Computed values

formula & space group & case & method & remark & me* [mₑ] \\
\hline
RbLi2BrCl2 & Immm & +1.6% uniaxial strain along [010], other dimensions held & LDA & - & 0.38 \\
C6Al2Cl10N2S4 & P-1 & - & HSE06+D3 & doubtful & 2.82 \\
InGaAl3P5 & R3m & - & SCAN & - & 0.36 \\
Hf3ZrO8 & I-42m & +2% biaxial strain in the (001) plane & vdW-DF-cx & - & 0.81 \\
C4F6 & R-3m, No. 166 & at 6 GPa & TASK & doubtful & 4.20 \\
CH7N7O4 & Pc & -1% biaxial strain in the (001) plane & r2SCAN+D3(BJ) & doubtful & 6.27 \\
Rb2PbTe2 & Ibam, No. 72 & +0.75% biaxial strain in the (001) plane & PBEsol & - & 0.91 \\
Ba3SrNb2O9 & P-3m1, No. 164 & -1.2% uniaxial strain along [11-20] & MS-PBEl & doubtful: the result may have an error that comes from the set-up or the analysis & 0.83 \\
RbAu2PSe4 & I222, No. 23 & +2.25% biaxial strain in the (001) plane & r²SCAN & doubtful & 0.37 \\
Sr4Si3O10 & I4/mmm & - & WC & - & 0.45 \\
2H-WSe2 & - & +2.25% shear strain between [11-20] and [1-100] & r2SCAN+rVV10 & doubtful & 0.50 \\
Cs2MgSi & Cmcm, No. 63 & - & PBEsol & - & 0.15 \\
CaPb4Te5 & I4/m, No. 87 & - & r²SCAN & - & 0.22 \\
SrWO4 & P2/c, No. 13 & +3% uniaxial strain along [001] & PBEsol & doubtful & 2.54 \\
AgNCO & P21/m, No. 11 & - & r2SCAN+D3(BJ) & - & 1.59 \\
Zn2Ga2S2Se3 & P-3m1, No. 164 & - & LDA & - & 0.11 \\